{"formula": "TaNBr", "sg": "#65", "case": "pressure: 6 GPa", "xc": "DFT-r2SCAN", "cell volume per atom [Å³ per atom]": 17}